When Sr2AgZn3Ge4 (P-4m2) is calculated with r2SCAN, the average interband dielectric loss factor ε″ over the 800–2500 nm band is 27.
When hexagonal Ag₂CaMg₃ (P6/mmm) is calculated with r2SCAN, the unscreened free-electron (Drude) plasma energy is 6.01 eV, the smallest principal Drude plasma energy ħω_p is 5.28 eV, the lowest plasmon frequency is 8.94 eV, the plasmonic figure of merit −ε′/ε″ at 633 nm is 1.5, the percentage of solar radiation absorbed by an opaque slab is 20 % and the T_vis of a 10 nm film is 39 %.
When orthorhombic AuTi₂Zn₃ (Fmmm) is calculated with r2SCAN, the ħω_p is 2.76 eV, the root mean square (RMS) electron velocity on the Fermi surface is 3.27 ×10⁵ m/s, the ρλ is 22.2 ×10⁻¹⁶ Ω m², the lowest free-carrier plasma energy is 1.64 eV, the highest plasma frequency ω_p in any direction is 4.12 eV and the ρλ product along the best axis is 10.5 ×10⁻¹⁶ Ω m².
We ran HSE06 on Ag2GeF6 (P21/c) and found that its computed energy gap is 4.0 eV.
We ran r²SCAN+rVV10 on triclinic Br₄I (P1) and found that its cell volume per atom is 35 Å³/atom.
When Fe2NbIn (P4/mmm) is calculated with r2SCAN, the average interband dielectric loss factor ε″ over the 800–2500 nm band is 38.
When rhombohedral indium metal (R3̄m) is calculated with r2SCAN, the perceptual lightness L* is 97, the CIE 1976 a* coordinate is 0.00, the CIE b* is 0.00 and the chroma (C*_ab) is 0.00.
We ran r2SCAN on trigonal AlCeSi₂ (P3̄m1) and found that its number of electrons in occupied 3p states per Si atom is 2.9 and its occupied Si 3p band center relative to the Fermi level is -3.44 eV.